Compound; System; Functional; Remark; Initial-state chemical shift of the Zn 1s binding energy from its mean in the defect-free film [eV]; ΔEB(Zn 1s, initial state) with respect to the same site in the defect-free cell [eV]
Ga-Zn-O in the amorphous phase (Ga:Zn at. ratio 1:5); "Zn atom (bonded to 4 O; 3.14 Å from the defect) at interstitial H (charge -1; as a hydroxyl; nearest metals Zn at 2.4 Å, Zn at 2.5 Å, Zn at 2.6 Å, Zn at 2.6 Å and Zn at 2.8 Å)"; r²SCAN; "not checked against measurements; a learned potential made the glass; it may ionize in a larger cell; metals trap two of the electrons, and in HSE06 such forms are almost never as stable as charge +1; includes a lasting rearrangement of the glass; without the cell's charged background, about 0.2 eV higher per unit of positive charge; with the core hole its sign may differ"; 0.11; 0.34